Calculated properties

With r²SCAN ΔSCF on r²SCAN+rVV10 geometries, we obtain for a surface Pd atom (bonded to 9 Pd, and to C and W of the adsorbate; level with the adsorbate-free surface's top heavy atom) beside reacted W(CO)6 (split into C5O5W (on Pd) and CO (on Pd)) on bare Pd(111) (coverage 0.95 per nm²) (remark: its lab check passed, but had no case like this; other products may be lower) a Pd 3d5/2 binding energy (referenced to the Fermi level, calibrated to one measured line) of 335.83 eV, a Pd 3d5/2 chemical shift referenced to the substrate's own Pd 3d5/2 line of 0.74 eV, an initial-state component of the Pd 3d5/2 binding energy shift with respect to the substrate line of 0.40 eV and a Pd 3d5/2 XPS shift due to final-state effects, measured from the substrate's own peak of 0.34 eV.